Computed values

With r2SCAN+rVV10, we obtain for Ag2ZnGeTe4 (space group I-4) (at 300 K) a third-order anharmonic force in classically sampled thermal configurations as a percent of the harmonic force of 23, a Γ_4ph as a percentage of Γ_total for heat-carrying phonons of 27 and a percentage of κ_lat carried by phonon coherences of 7. Calculations on Na2WTe4O12 (space group C2/c) (at 300 K) with r²SCAN yield a third-order anharmonic force in classically sampled thermal configurations as a percent of the harmonic force of 16, a Γ_4ph as a percentage of Γ_total for heat-carrying phonons of 14 and a percentage of κ_lat carried by phonon coherences of 40. With r²SCAN, we obtain for Pa6NpN12 (space group R-3) (at 600 K) a third-order anharmonic force in classically sampled thermal configurations as a percent of the harmonic force of 15, a Γ_4ph as a percentage of Γ_total for heat-carrying phonons of 6 and a percentage of κ_lat carried by phonon coherences of 15. With r2SCAN+U, we obtain for SrLaCoO4 (space group Cmcm) (at 300 K) a third-order anharmonic force in classically sampled thermal configurations as a percent of the harmonic force of 15, a Γ_4ph as a percentage of Γ_total for heat-carrying phonons of 11 and a percentage of κ_lat carried by phonon coherences of 11.